Q: What does PBE give for HfZrTiO6 (P3m1)?
A: The formation energy from the elements is -3.15 eV/atom.